Simulation summary

According to GGA-PBEsol, the band of the rock of CH3 bonded to N (the highest in wavenumber of 3 such; one mode per cell) at the reacting site before the step NMe2* + H* → HNMe2 (earlier: HNMe2 dissociates at a bond to H) on pristine Ru(0001) slab (1.0 nm² cell) (remark: not checked against measurements) has an IR intensity per cell with the field normal to the surface of 3.2 km/mol. At the one-shot HSE06 on r²SCAN+rVV10 orbitals and geometries level, a (001)-cut slab of alpha-PbO2-type GeO2 (Pbcn) with 10 cationic layers and vacuum on both sides (indexed on a 4.3 × 5.3 × 4.8 Å cell, bare) (remark: not checked against measurements) shows a surface energy (mean of both faces) of 1.3 J/m2, an energy relative to bulk rutile (P42/mnm) of 302.3 meV per cation and an energy of the parent bulk crystal relative to bulk rutile (P42/mnm) of 115 meV per cation. At the rev-vdW-DF2 level, a 5-layer stack of MoS2 in AbA BcB CaC BcB AbA stacking (sites lettered from the bottom, anions in capitals) (remark: not checked against measurements) shows an average electrostatic potential at the atoms of layer 2 relative to those of layer 1 (layers numbered from the bottom) of -52.8 mV, an average electrostatic potential at the atoms of layer 3 relative to those of layer 2 (layers numbered from the bottom) of -61.3 mV, an average electrostatic potential at the atoms of layer 4 relative to those of layer 3 (layers numbered from the bottom) of 61.3 mV and an average electrostatic potential at the atoms of layer 5 relative to those of layer 4 (layers numbered from the bottom) of 52.8 mV. According to HSE06 + Boltzmann transport with a constant relaxation time, fluorite-type PtAl2 [Fm-3m] (r2SCAN structure) (remark: the same calculation in r2SCAN missed its lab check on Hall coefficients for a constant mean free path) has an ordinary Hall effect (OHE) coefficient at 295 K (weak field, negative for electrons) of 0.984 ×10⁻¹⁰ m³/C. According to r²SCAN, Zn-doped Σ5 (210)[001] symmetric tilt grain boundary in fcc Cu (1.17 solute atoms per nm²) (remark: this method missed its lab check) has a lowest segregation energy E_seg,min with respect to the most stable solute site in bulk Cu (negative if bound) of -0.16 eV. At the r²SCAN on HSE06 geometries level, a zinc–oxygen divacancy (Va(Zn)–Va(O)) in InGaZnO4 [P2/m] (Ga and Zn ordered in rows, charge +1, spin 1/2, on the O site with 2 Ga and 2 Zn at a mean 1.99 Å, about C1 symmetry, nucleus: In with 6 O at 2.13 to 2.21 Å, 2.21 Å from the atom with the most spin) shows an e²Qq/h of ¹¹⁵In of 144 MHz and a site spin magnetisation (Voronoi-cell integration) of -0.006 electrons. At the LC-ωPBE-D3(BJ)/SMD//B3LYP-D4 level, the aqueous cleavage of the Si-As bond of Si(OH)3-AsH2 (a cluster model of arsenic-doped silicon) by HF (3 further explicit waters, etchant at 1 mol/L, associative path) (remark: this method missed its lab check; in ωB97M-V/SMD it lies below a neighboring minimum, so is no barrier from that side) shows a TS3 Gibbs energy vs. free reactants (2 H transfers, 25 °C) of 36.7 kJ mol⁻¹. According to ωB97X-D3(BJ), the product complex of the gas-phase ligand exchange TiBr4 + Al(CH3)3 → Ti(CH3)Br3 + Al(CH3)2Br (singlet) has an aluminum–bromine distance for the bond that the reaction forms of 2.43 Å and a Mayer bond order of the new Al–Br bond made by the reaction of 0.59. At the ωB97M-V//ωB97X-D3(BJ) level, gaseous WFCl3⁺ (cation of: trichlorofluorotungsten) shows a spin multiplicity of the ground state of 2. According to transition-state theory on ωB97M-V//r²SCAN+rVV10, the reaction Si2H6 → SiH2(SiH3)* + H* (opening one of the surface's Si-Si bonds) on H-capped silicon (100)-(2×1) surface, one H on each atom of the dimers (1.18 nm² cell, gas at 10 Pa) (remark: r2SCAN+rVV10 missed its lab check on sticking probabilities; with estimated vibrations) has a log10 of the net rate per site in s⁻¹ at 150 °C, ignoring competing reactions of -22.1, a log10 of the net rate per site in s⁻¹ at 250 °C, ignoring competing reactions of -17.6, a log10 of the net rate per site in s⁻¹ at 350 °C, ignoring competing reactions of -14.5 and a log10 of the net rate per site in s⁻¹ at 450 °C, ignoring competing reactions of -12.3. At the r²SCAN level, an oxygen divacancy (Va(O)–Va(O)) in wurtzite ZnO [P6_3mc] (charge +2, atom: Zn with 2 O at 1.95 to 1.96 Å and 3 Zn at 2.63 to 2.74 Å, 1.5 Å from the defect) (remark: the vacancy's electrons may be shared out unevenly) shows a ground-state Bader charge of Zn of 0.65 e and a Bader charge difference Δq of Zn (defective minus pristine crystal) of -0.62 e. At the HSE06 on r²SCAN geometries level, an O atom (bonded to 3 Ga; 2.64 Å from the defect) at an O vacancy holding one H (charge +1; as H on metal; the missing O was bonded to 3 Ga; nearest metals Ga at 1.8 Å, Ga at 2.0 Å, Ga at 2.9 Å, Ga at 3.0 Å and Ga at 3.4 Å) in Ga2O3 in the amorphous phase (remark: such values missed their lab check; a learned potential made the glass) shows a C_Q(¹⁷O) of 5.03 MHz. According to rev-vdW-DF2//r²SCAN+rVV10, the reaction N-H* + MoCp2H2 → N-MoH2(C5H5)* + CpH (MoCp2H2 = bis(cyclopentadienyl)dihydridomolybdenum) on AlN(0001), with NH2 on three in four of the top Al atoms and NH3 on the rest (1.00 nm² cell) (remark: not checked against measurements; other bonds change too; the polar slab has an unscreened field) has an overall energy change of reaction from isolated reactants to isolated products of 1.05 eV. According to GGA-PBEsol, the band of the Si-O stretch of OH bonded to Si (mixed with the motion of the slab's own bonds; bend of OH bonded to Si; one mode per cell) at the reacting site before the step O-HfCl3* + H2S → O-HfCl2(SH)* + HCl (earlier: HfCl4 binds at O-H and loses Cl as HCl) on α-cristobalite SiO2(101) with 4.9 single silanols per nm² (1.6 nm² cell) (remark: not checked against measurements) has an IR intensity per cell with the field normal to the surface of 2.5 km/mol. According to RPBE ΔSCF on r²SCAN+rVV10 geometries, an N atom (in NH2; bonded to 2 H, and to 2 Mo of the surface) of the adsorbed product of the step NH3 → NH2* + H* (NH3 dissociates at a bond to H) on pristine molybdenum (110) substrate (coverage 0.89 per nm²) (remark: the product may have lower forms) has a BE(N 1s) relative to the Fermi edge with single-line experimental calibration of 398.06 eV. At the transition-state theory on r²SCAN+rVV10 level, the etch step *WO2 + *O → WO3(g) (the W is an adatom, and takes O from the terrace) on O-covered W(110) (8.0 O atoms per nm² on the terrace) (1.13 nm² cell) (remark: not checked against measurements; a higher saddle may lie on the way; the products lie above the transition state) shows a log10 of the rate coefficient for barrier crossing in s⁻¹ at 25 °C of -0.4, a log10 of the rate coefficient for barrier crossing in s⁻¹ at 250 °C of 5.5 and a log10 of the rate coefficient for barrier crossing in s⁻¹ at 600 °C of 8.6.